* cubic KBr(100)/orthorhombic Ag2GeS3(110) interface: r2SCAN+rVV10 with HSE06 band edges valence band lineup (KBr measured from Ag2GeS3) -2.18 eV, conduction band lineup (KBr measured from Ag2GeS3) 1.72 eV
* InAs/Al0.5Ga0.5As0.4375Sb0.5625, pseudomorphic on InP(001): HSE06 + SOC conduction band lineup (Al0.5Ga0.5As0.4375Sb0.5625 measured from InAs) 1.17 eV, valence band lineup (InAs measured from Al0.5Ga0.5As0.4375Sb0.5625) -0.105 eV, calculated E_g(InAs) 0.319 eV, calculated E_g(Al0.5Ga0.5As0.4375Sb0.5625) 1.39 eV